Calculated properties

ScNi2Ga on Ge(100) by r2SCAN -> specific interfacial energy 0.14 J m-2